Calculated properties

Compound & Case & Functional & Remark & Harmonic vibrational frequency of the O-H stretch [cm⁻¹] & Bond length d(O-H) [angstrom] & Bader charge of H [e] \\
\hline
hydrogen interstitial in low-density a-InGaZnO$_{4}$ with a density of 5.24 g cm⁻³ & charge +1, hydroxyl O bonded to In at 2.22, 2.25 and 2.30 Å, next O at 2.28 Å from H & DFT-r2SCAN & a learned potential made the glass; this method's wavenumbers just missed their lab check & 3711 & 0.969 & 0.59 \\